Calculated properties

At the transition-state theory on HSE06-D3(BJ)//r2SCAN+rVV10 level, (1-ethyl-1,4-cyclohexadiene)(ethylbenzene)ruthenium adsorbed on bare amorphous Al2O3 (1.11 nm² cell) (remark: not checked against measurements; crowded by its periodic images; includes a rearrangement of the surface; one patch of a glass that a learned potential made) shows a Arrhenius activation energy of molecular desorption (250 °C) of 1.82 eV, a log10 of the rate constant of molecular desorption in s⁻¹ (150 °C) of -2.8, a log10 of the rate constant of molecular desorption in s⁻¹ (250 °C) of 1.4, a log10 of the rate constant of molecular desorption in s⁻¹ (350 °C) of 4.2 and a log10 of the rate constant of molecular desorption in s⁻¹ (450 °C) of 6.2. At the transition-state theory on r2SCAN+rVV10 level, H2 adsorbed on a full inhibitor layer of 1-hexyne (bound by BuCCH → C6H9* + ½ H2; 5.6 per nm²) on TiN (100), bare (1.78 nm² cell) (remark: this method missed its lab check on layers' densities and losses; may be too slow, as its settled product isn't used) shows a Arrhenius activation energy of molecular desorption (250 °C) of 0.23 eV, a log10 of the prefactor of molecular desorption in s⁻¹ (250 °C) of 14.7, a log10 of the rate constant of molecular desorption in s⁻¹ (150 °C) of 12.0, a log10 of the rate constant of molecular desorption in s⁻¹ (250 °C) of 12.5, a log10 of the rate constant of molecular desorption in s⁻¹ (350 °C) of 12.9 and a log10 of the rate constant of molecular desorption in s⁻¹ (450 °C) of 13.1. According to transition-state theory on r2SCAN+rVV10, H2 adsorbed on model native oxide of copper, Cu2O(100) with 5.6 bridging OH per nm², holding the surface product of O-H* + MoO2Br2 → O-MoO2Br* + HBr (1.43 nm² cell) (remark: not checked against measurements) has a Arrhenius activation energy of molecular desorption (250 °C) of 0.01 eV, a log10 of the prefactor of molecular desorption in s⁻¹ (250 °C) of 12.4, a log10 of the rate constant of molecular desorption in s⁻¹ (150 °C) of 12.2, a log10 of the rate constant of molecular desorption in s⁻¹ (250 °C) of 12.3, a log10 of the rate constant of molecular desorption in s⁻¹ (350 °C) of 12.3 and a log10 of the rate constant of molecular desorption in s⁻¹ (450 °C) of 12.3. At the transition-state theory on r2SCAN+rVV10 level, bis(ethylcyclopentadienyl)ruthenium adsorbed on β-Si3N4(0001) with a mixed termination of Si-H at 6.0 nm⁻² and NH at 6.0 nm⁻² (1.50 nm² cell) (remark: not checked against measurements) shows a Arrhenius activation energy of molecular desorption (250 °C) of 0.64 eV, a log10 of the prefactor of molecular desorption in s⁻¹ (250 °C) of 17.4, a log10 of the rate constant of molecular desorption in s⁻¹ (150 °C) of 9.7, a log10 of the rate constant of molecular desorption in s⁻¹ (250 °C) of 11.2, a log10 of the rate constant of molecular desorption in s⁻¹ (350 °C) of 12.2 and a log10 of the rate constant of molecular desorption in s⁻¹ (450 °C) of 12.9.